## tetragonal Al3Pt4Ti (#139), cell parameters taken from TiRu4Al3
r2SCAN results
density of states N(E) averaged over approximately EF ± 0.2 eV: 0.396 states/eV per atom